Relaxed structures from a DFT study of Al(C2H5)3I adsorbed on Al/Cu-terminated θ-CuAl2(101)

They can include metastable forms and reference structures, such as a clean host or a free molecule. Learned potentials proposed many of the starting structures, and made any amorphous part.

A slab (Al49C6Cu24H15I), relaxed in rev-vdW-DF2 with the first 30 atoms held:
95
Lattice="12.0884 0 0 -3.0221 11.6434 0 0 0 27.5" pbc="T T F"
Al 3.979 2.763 6
Al 10.023 2.763 6
Al 0.957 6.644 6
Al 7.001 6.644 6
Al -2.065 10.525 6
Al 3.979 10.525 6
Cu 0 1.254 6.348
Cu 6.044 1.254 6.348
Cu 3.022 5.135 6.348
Cu 9.066 5.135 6.348
Cu 0 9.016 6.348
Cu 6.044 9.016 6.348
Al 0.957 3.626 6.696
Al 7.001 3.626 6.696
Al 3.979 7.507 6.696
Al 10.023 7.507 6.696
Al 0.957 11.388 6.696
Al 7.001 11.388 6.696
Al 2.065 1.235 7.896
Al 8.11 1.235 7.896
Al -0.957 5.116 7.896
Al 5.088 5.116 7.896
Al 2.065 8.997 7.896
Al 8.11 8.997 7.896
Cu 3.022 3.607 8.244
Cu 9.066 3.607 8.244
Cu 0 7.488 8.244
Cu 6.044 7.488 8.244
Cu 3.022 11.369 8.244
Cu 9.066 11.369 8.244
Al 5.047 2.075 8.59
Al 11.114 2.07 8.609
Al 2.06 5.982 8.587
Al 8.086 5.96 8.588
Al -0.967 9.849 8.595
Al 5.063 9.832 8.592
Al 0.944 3.618 9.676
Al 10.027 7.452 9.737
Al 7.001 11.323 9.748
Al 7.005 3.561 9.751
Al 3.999 7.449 9.765
Al 0.976 11.329 9.777
Cu 9.048 2.044 10.144
Cu -0.018 5.942 10.13
Cu 6.027 5.917 10.143
Cu 2.986 2.049 10.193
Cu 3.01 9.796 10.15
Cu 9.048 9.814 10.16
Al 0.972 0.496 10.529
Al 7.031 0.47 10.502
Al 3.971 4.376 10.519
Al 10.006 4.398 10.493
Al 0.988 8.244 10.491
Al 6.987 8.259 10.51
Al 5.094 2.006 11.565
Al -0.982 9.721 11.616
Al 11.08 2.022 11.661
Al 1.996 5.858 11.682
Al 8.05 5.878 11.667
Al 5.044 9.755 11.672
Cu 9.093 0.425 12.022
Cu 6.074 4.302 12.034
Cu -0.041 4.353 11.992
Cu 3.056 8.158 12.04
Cu 9.065 8.182 12.006
Cu 3.075 0.389 12.071
Al 1.659 2.691 12.224
Al 7.731 2.526 12.35
Al -1.367 6.435 12.332
Al 4.688 6.376 12.353
Al 1.675 10.207 12.368
Al 7.717 10.293 12.354
H -2.868 11.334 13.871
H 10.737 2.381 14.378
I 2.675 1.83 14.572
H 9.765 8.938 14.691
C 9.014 11.006 14.918
H 7.939 10.735 14.975
H 0.223 4.247 15.133
H -1.109 10.111 15.24
C -2.175 9.838 15.317
C 10.998 2.519 15.448
H 10.616 4.691 15.394
C -0.686 3.977 15.698
Al 0.165 1.068 15.957
H 10.051 2.299 15.984
H -2.358 9.538 16.361
H -0.471 4.165 16.761
H 1.843 0.258 17.714
C 0.957 0.916 17.767
H 2.047 2.819 17.908
H 0.226 0.351 18.378
C 1.316 2.228 18.483
H 0.431 2.867 18.624
H 1.752 2.056 19.48

A slab (Al49C6Cu24H15I), relaxed in rev-vdW-DF2 with the first 30 atoms held:
95
Lattice="12.0884 0 0 -3.0221 11.6434 0 0 0 27.5" pbc="T T F"
Al 3.979 2.763 6
Al 10.023 2.763 6
Al 0.957 6.644 6
Al 7.001 6.644 6
Al -2.065 10.525 6
Al 3.979 10.525 6
Cu 0 1.254 6.348
Cu 6.044 1.254 6.348
Cu 3.022 5.135 6.348
Cu 9.066 5.135 6.348
Cu 0 9.016 6.348
Cu 6.044 9.016 6.348
Al 0.957 3.626 6.696
Al 7.001 3.626 6.696
Al 3.979 7.507 6.696
Al 10.023 7.507 6.696
Al 0.957 11.388 6.696
Al 7.001 11.388 6.696
Al 2.065 1.235 7.896
Al 8.11 1.235 7.896
Al -0.957 5.116 7.896
Al 5.088 5.116 7.896
Al 2.065 8.997 7.896
Al 8.11 8.997 7.896
Cu 3.022 3.607 8.244
Cu 9.066 3.607 8.244
Cu 0 7.488 8.244
Cu 6.044 7.488 8.244
Cu 3.022 11.369 8.244
Cu 9.066 11.369 8.244
Al 5.07 2.07 8.59
Al 11.124 2.087 8.599
Al 2.026 5.96 8.583
Al 8.095 5.954 8.607
Al 5.068 9.845 8.588
Al -0.967 9.862 8.586
Al 3.981 7.446 9.745
Al 10.012 7.499 9.692
Al 7.01 11.331 9.747
Al 0.977 3.572 9.774
Al 7.004 3.563 9.75
Al 0.977 11.325 9.762
Cu 3.018 2.028 10.138
Cu 6.025 5.926 10.141
Cu 3.007 9.801 10.142
Cu 9.049 9.818 10.14
Cu 9.052 2.05 10.158
Cu -0.037 5.934 10.192
Al 0.989 0.476 10.491
Al 6.992 0.5 10.51
Al 4.008 4.349 10.501
Al 10.045 4.37 10.527
Al 0.945 8.261 10.52
Al 6.99 8.279 10.497
Al 2.078 5.898 11.549
Al 11.113 1.961 11.621
Al 5.043 1.991 11.677
Al 8.053 5.899 11.653
Al -1.027 9.737 11.693
Al 5.032 9.766 11.664
Cu 3.059 0.393 12.035
Cu 9.073 0.429 12.017
Cu 6.063 4.307 12.02
Cu 3.053 8.19 12.03
Cu 9.027 8.228 12.019
Cu 0.072 4.274 12.071
Al -1.392 6.529 12.242
Al 1.698 2.45 12.339
Al 4.703 6.409 12.34
Al 7.714 2.536 12.354
Al 1.665 10.258 12.353
Al 7.701 10.314 12.352
H 9.204 3.624 13.914
H 11.58 1.726 14.532
I -0.18 5.628 14.533
H 6.979 4.745 14.632
C 8.819 3.562 14.961
H 8.316 2.578 15.062
H 8.38 5.692 15.171
C 7.876 4.718 15.283
H 1.578 2.917 15.462
C -0.39 1.948 15.613
H 1.672 1.158 15.664
C 1.102 2.055 15.962
Al 10.51 3.478 16.038
H 11.264 1.063 16.119
H 7.516 4.657 16.322
H 1.257 2.195 17.042
H 9.984 5.383 17.652
C 10.504 4.416 17.783
H 0.455 5.232 17.855
H 9.84 3.829 18.448
C -0.232 4.637 18.479
H 0.276 3.685 18.692
H -0.337 5.169 19.438

A slab (Al49C6Cu24H15I), relaxed in rev-vdW-DF2 with the first 30 atoms held:
95
Lattice="12.0884 0 0 -3.0221 11.6434 0 0 0 27.5" pbc="T T F"
Al 3.979 2.763 6
Al 10.023 2.763 6
Al 0.957 6.644 6
Al 7.001 6.644 6
Al -2.065 10.525 6
Al 3.979 10.525 6
Cu 0 1.254 6.348
Cu 6.044 1.254 6.348
Cu 3.022 5.135 6.348
Cu 9.066 5.135 6.348
Cu 0 9.016 6.348
Cu 6.044 9.016 6.348
Al 0.957 3.626 6.696
Al 7.001 3.626 6.696
Al 3.979 7.507 6.696
Al 10.023 7.507 6.696
Al 0.957 11.388 6.696
Al 7.001 11.388 6.696
Al 2.065 1.235 7.896
Al 8.11 1.235 7.896
Al -0.957 5.116 7.896
Al 5.088 5.116 7.896
Al 2.065 8.997 7.896
Al 8.11 8.997 7.896
Cu 3.022 3.607 8.244
Cu 9.066 3.607 8.244
Cu 0 7.488 8.244
Cu 6.044 7.488 8.244
Cu 3.022 11.369 8.244
Cu 9.066 11.369 8.244
Al 5.064 2.07 8.592
Al 11.123 2.087 8.595
Al 2.025 5.956 8.589
Al 8.092 5.951 8.608
Al 5.065 9.842 8.589
Al -0.963 9.863 8.587
Al 7.002 3.56 9.749
Al 10.01 7.499 9.675
Al 7.006 11.333 9.74
Al 0.977 3.567 9.779
Al 3.983 7.442 9.75
Al 0.977 11.33 9.765
Cu 3.011 2.033 10.15
Cu 6.027 5.925 10.144
Cu 3.005 9.798 10.143
Cu 9.049 9.823 10.13
Cu 9.049 2.051 10.159
Cu -0.035 5.93 10.192
Al 0.989 0.481 10.491
Al 6.989 0.497 10.51
Al 4.01 4.351 10.503
Al 10.04 4.376 10.53
Al 0.948 8.257 10.519
Al 6.985 8.279 10.493
Al 11.107 1.959 11.617
Al 2.074 5.889 11.562
Al 5.044 1.992 11.671
Al 8.059 5.903 11.661
Al -1.027 9.738 11.684
Al 5.029 9.76 11.667
Cu 3.057 0.394 12.04
Cu 9.066 0.421 12.009
Cu 6.071 4.306 12.023
Cu 3.052 8.184 12.033
Cu 9.026 8.234 11.993
Cu 0.056 4.269 12.072
Al -1.363 6.574 12.223
Al 7.699 10.313 12.335
Al 1.676 2.441 12.369
Al 7.716 2.53 12.354
Al 4.71 6.408 12.35
Al 1.666 10.256 12.353
H 9.237 3.563 13.912
H 7.791 6.292 14.343
I -0.325 5.703 14.556
H 9.764 1.167 14.676
H 7.964 2.978 15.023
C 9.042 3.236 14.962
H 9.308 8.135 15.235
C 9.922 2.044 15.333
H 10.992 2.3 15.274
C 7.998 6.387 15.43
H 7.605 8.56 15.472
C 8.385 7.834 15.76
H 7.029 6.141 15.911
Al 9.263 4.957 15.972
H 9.723 1.711 16.363
H 8.571 7.968 16.837
H 0.014 4.36 17.505
C 10.023 5.005 17.802
H 11.015 3.054 17.989
H 10.254 6.061 18.034
C -0.855 4.122 18.139
H 9.183 4.75 18.478
H -0.529 4.242 19.185

A slab (Al49C6Cu24H15I), relaxed in rev-vdW-DF2 with the first 30 atoms held:
95
Lattice="12.0884 0 0 -3.0221 11.6434 0 0 0 27.5" pbc="T T F"
Al 3.979 2.763 6
Al 10.023 2.763 6
Al 0.957 6.644 6
Al 7.001 6.644 6
Al -2.065 10.525 6
Al 3.979 10.525 6
Cu 0 1.254 6.348
Cu 6.044 1.254 6.348
Cu 3.022 5.135 6.348
Cu 9.066 5.135 6.348
Cu 0 9.016 6.348
Cu 6.044 9.016 6.348
Al 0.957 3.626 6.696
Al 7.001 3.626 6.696
Al 3.979 7.507 6.696
Al 10.023 7.507 6.696
Al 0.957 11.388 6.696
Al 7.001 11.388 6.696
Al 2.065 1.235 7.896
Al 8.11 1.235 7.896
Al -0.957 5.116 7.896
Al 5.088 5.116 7.896
Al 2.065 8.997 7.896
Al 8.11 8.997 7.896
Cu 3.022 3.607 8.244
Cu 9.066 3.607 8.244
Cu 0 7.488 8.244
Cu 6.044 7.488 8.244
Cu 3.022 11.369 8.244
Cu 9.066 11.369 8.244
Al 5.077 2.099 8.586
Al 11.111 2.082 8.588
Al 2.058 5.967 8.598
Al 8.092 5.951 8.59
Al -0.971 9.836 8.607
Al 5.046 9.839 8.584
Al 0.966 3.567 9.746
Al 10.026 7.444 9.749
Al 7.003 11.326 9.745
Al 0.947 11.379 9.694
Al 7.021 3.562 9.761
Al 3.998 7.452 9.774
Cu 9.051 2.038 10.142
Cu 3.005 2.054 10.14
Cu 6.039 5.908 10.137
Cu 9.046 9.807 10.14
Cu -0.017 5.929 10.156
Cu 2.983 9.814 10.195
Al 0.947 0.515 10.497
Al 6.988 0.498 10.52
Al 4.012 4.355 10.491
Al 10.013 4.379 10.509
Al 0.978 8.249 10.526
Al 7.028 8.23 10.501
Al 2.047 5.84 11.614
Al 5.097 9.778 11.551
Al 5.016 1.973 11.693
Al 11.076 2.001 11.663
Al 8.062 5.871 11.676
Al -1.016 9.777 11.653
Cu 9.095 0.426 12.03
Cu 2.984 0.464 12.02
Cu 0.005 4.307 12.014
Cu 6.081 4.273 12.035
Cu 9.083 8.187 12.019
Cu 3.092 8.152 12.073
Al 1.624 10.4 12.248
Al 4.722 6.331 12.339
Al -1.36 6.409 12.348
Al 7.724 10.289 12.339
Al 1.656 2.548 12.352
Al 7.708 2.494 12.353
H 0.075 7.496 13.947
H 2.444 5.573 14.43
I 2.792 9.449 14.544
H -2.148 8.598 14.622
C -0.317 7.417 14.991
H -0.817 6.429 15.068
H -0.777 9.539 15.244
C -1.278 8.559 15.308
C 2.514 5.718 15.528
H 4.518 6.618 15.52
H 4.544 4.851 15.66
H 2.026 4.817 15.95
C 3.987 5.755 15.959
Al 1.39 7.272 16.033
H -1.68 8.465 16.328
H 4.085 5.851 17.052
H 1.311 10.218 17.432
C 1.612 8.079 17.829
H 2.697 8.132 18.034
H -0.136 9.393 18.021
C 0.958 9.437 18.124
H 1.233 7.323 18.546
H 1.173 9.791 19.145
